DFT results

crystal & space group & method & remark & ΔH$_f$ [eV/atom] \\
\hline
Bi$_2$VSbO$_8$ & I$\bar{4}$ & r2SCAN & - & -1.74 \\
HgPbCl$_6$ & R$\bar{3}$ & PBEsol & - & -0.64 \\
anti-CdCl2-type Y$_2$C & - & HSE06 & doubtful: it includes the strain energy of another functional's geometry & -0.43 \\
ordered SnS$_{0.25}$Te$_{0.75}$ & C2/m & PET-OMat-S (machine-learned potential) & - & -0.31 \\
half-Heusler ZrIrSb & - & PET-OMat-S+D3(BJ) (machine-learned potential) & - & -0.95 \\
Ti$_5$VC$_3$ & P31m & TPSS & doubtful: it includes the strain energy of another functional's geometry & -0.64 \\
HfPtAg & I4mm & OFR2 & - & -0.70 \\
AuCuGa$_2$Se$_4$ & I$\bar{4}$2m & WC & doubtful: it includes the strain energy of another functional's geometry & -0.35 \\
CuAu-ordered Ga$_{0.5}$Al$_{0.5}$As & - & PET-MAD-S 1.6 (machine-learned potential) & - & -0.53 \\
Ni$_5$Sn & R32 & PBEsol & - & -0.09 \\
Lu$_2$FeZnO$_6$ & R$\bar{3}$ & r2SCAN & doubtful & -2.58 \\
Zn$_2$HgAsI$_3$ & Pm & r²SCAN+D3(BJ) & doubtful: it includes the strain energy of another functional's geometry & -0.57 \\
Hf$_2$Ge & I4/mcm & r²SCAN+SOC & - & -0.72 \\
Sc2Te2Se & Cc & revTPSS & - & -1.40 \\
NbV2C & Cmcm & PET-OMat-S (machine-learned potential) & - & -0.36 \\
NaMgAuF6 & P312 & HSE06 & - & -2.08 \\